Computed values

As2 Ga5 N2 Sb1 (P1, No. 1) was studied in DFT (PBEsol), where its formation energy referenced to the C2 phases of Ga5N2As3 and Ga5N2Sb3 equals 16.38 meV/atom.